Computed values

At the HSE level, a neutral B-on-Mn antisite in MoMn2B4 [Immm] (35-atom cell) shows a density of states within about 0.4 eV of the Fermi level of 0.226 states/eV per atom, a spin polarisation near the Fermi level of 4.50 %, a net spin moment of the cell of 24.39 μB and a largest spin moment on one atom of 3.081 μB. At the WC level, TaNbMoP₃ [P3m1] shows a density of states within about 0.4 eV of the Fermi level of 0.363 states/eV per atom. According to GGA-PBEsol, TaMo₄N₅ [Amm2] has a density of states within about 0.4 eV of the Fermi level of 0.488 states/eV per atom. According to LDA, a neutral As monovacancy in CuCoAs [P4/nmm] (24-atom simulation cell) has a density of states within about 0.4 eV of the Fermi level of 0.549 states/eV per atom, a net spin moment of the cell of 0.000 μB and a largest spin moment on one atom of 0.000 μB. At the optB86b-vdW level, CuNb₂Sb₃ [P4̄m2] shows a density of states within about 0.4 eV of the Fermi level of 0.600 states/eV per atom. At the GGA-PBEsol level, Hf at the Y position (14-fold site) in Y₆PtIn₂ [P6̄2m] (1-in-18 replacement) shows a density of states within about 0.4 eV of the Fermi level of 1.315 states/eV per atom. At the AM05 level, Pb at the Al position in Pd₃Ag₂Al [C2/m] (1-in-6 replacement) shows a density of states within about 0.4 eV of the Fermi level of 0.284 states/eV per atom. According to r²SCAN, Cs₄PdPtNi₂H₁₂ [C2/m] has a density of states within about 0.4 eV of the Fermi level of 0.147 states/eV per atom and an energy of mixing from Cs2PdNiH6 and Cs2PtNiH6 in the P-3m1 structure of 8.330 meV/atom.